{"compound": "N2 adsorbed on α-cristobalite SiO2(101) with 2.4 OSiMe3 and 2.4 OH per nm²", "system": "coverage 0.61 per nm², intact", "method": "HSE06-D3//r2SCAN+rVV10", "remark": "not checked against measurements; one of several forms of this termination", "adsorption energy (negative if bound) [eV]": -0.21}